Simulation summary

DFT (LDA) run on NaC2S2 (C2/m) finished: ΔEf = -0.09 eV atom⁻¹
SCAN+rVV10 run on β-cristobalite SiO2 (I-42d) finished: ΔEf = -3.10 eV atom⁻¹; vs observed: SiO2 (alpha quartz, P3121): formation enthalpy -3.146 eV/atom (single crystal, 298.15 K)
r²SCAN+rVV10 run on Bi3ScSe4Te2 (Cm) (remark: doubtful: it includes the strain energy of another functional's geometry) finished: ΔEf = -0.70 eV atom⁻¹
DFT-HSE06 run on W3Ta2C5 (P-6m2) finished: ΔEf = -0.23 eV atom⁻¹
DFT-HSE06 run on ordered In0.5Ga0.5S (I4/mcm) (remark: doubtful: it includes the strain energy of another functional's geometry) finished: ΔEf = -0.65 eV atom⁻¹
r²SCAN+SOC run on Y2HfAs3 (P-3m1) finished: ΔEf = -1.60 eV atom⁻¹
RPA@r²SCAN run on VTi3C2N2 (P4mm) finished: ΔEf = -1.24 eV atom⁻¹
optB88-vdW run on ordered CaSe0.8Te0.2 (I4/m) finished: ΔEf = -2.10 eV atom⁻¹